Simulation summary

Q: What does DD-RSH-CAM give for the point defect Na_Al in tetragonal GaAlSb2 (P-4m2) (atomically ordered alloy)?
A: The minimum Na–Sb interatomic distance in charge state 0 is 2.84 Å, the Na dopant offset from the lattice site at q = 0 is 0.59 Å, the minimum Na–Sb interatomic distance in charge state -1 is 2.82 Å, the Na dopant offset from the lattice site at q = -1 is 0.22 Å, the minimum Na–Sb interatomic distance in charge state -2 is 2.78 Å and the Na dopant offset from the lattice site at q = -2 is 0.02 Å.